DFT results

SbO(PO4) (Fddd) by r2SCAN → E_f -1.89 eV per atom
Na2BaP2O7 (R32) by r2SCAN → E_f -2.60 eV per atom
V4Cr3Ru2 (P-3m1) by r2SCAN → E_f -0.20 eV per atom
Hf10CrSb5 (I422) by r2SCAN → E_f -0.49 eV per atom
NaZnInCl4 (P21/m) by r2SCAN+rVV10 → E_f -1.49 eV per atom
Hf2Ir3Pt3 (Pmmm) by r2SCAN → E_f -0.99 eV per atom
Sc3Cu2In (P4/mmm) by r2SCAN → E_f -0.36 eV per atom
Cu2SF (R-3m) by r2SCAN → E_f -0.71 eV per atom
SrAg6In6 (Immm) by r2SCAN → E_f -0.21 eV per atom
Cs5Br4Cl (Immm) by r2SCAN+rVV10 → E_f -2.07 eV per atom
SrBi (P4/mmm) by r2SCAN+rVV10 → E_f -0.94 eV per atom
CaLuCuTe3 (P21/m) by r2SCAN+rVV10 → E_f -1.29 eV per atom